Computed values

At the DFT-PBEsol level, Ni3FeCo4 (space group P-6m2) shows a density of states N(E) averaged over approximately E_F ± 0.4 eV of 1.035 states/eV per atom, a near-E_F spin polarization of -49.85 %, a largest single-site spin moment (m_max) of 2.480 μB, a magneto-crystalline anisotropy energy per atom (positive values indicate an easy axis) of 0.036 meV/atom, a magnetocrystalline anisotropy energy density (positive for an easy axis) of 0.556 MJ/m³ and a M_orb for the most magnetic atomic species of 0.047 μB. According to DFT-r2SCAN, a Cu-on-W substitution (CuW) in D019 Ir3W (1 of 6 replaced) has a density of states N(E) averaged over approximately E_F ± 0.4 eV of 0.538 states/eV per atom. According to r2SCAN+SOC, GaTi3C (space group Pm-3m) has a density of states N(E) averaged over approximately E_F ± 0.4 eV of 0.629 states/eV per atom. According to DFT-HSE06, the (10-10) surface of PtMo2C (space group P-3m1) (7.5 Å thick film) has a density of states N(E) averaged over approximately E_F ± 0.2 eV of 0.407 states/eV per atom. At the DFT (LDA) level, a sheet of HfTiSSe3 (space group Pm) (3 layers) shows a density of states N(E) averaged over approximately E_F ± 0.2 eV of 0.166 states/eV per atom. At the DFT-r2SCAN level, Cu2HfSc3 (space group P4/mmm) shows a computed bandgap of 0.00 eV. At the DFT-HSE06 level, an Au-on-Be substitution (AuBe) in zinc blende BeSe (1 of 27 replaced) shows a computed largest energy gap near the Fermi level of 2.675 eV, a computed electronic gap between occupied and empty levels of 0.000 eV and a largest single-site spin moment (m_max) of 0.183 μB. In experiments on undoped BeSe (adamantine, F-43m), the band gap is 4.3 eV (300 K). At the r2SCAN+SOC level, the (100) surface of RuThSi3 (space group I4mm) (6.3 Å thick film) shows a computed bandgap of 0.00 eV.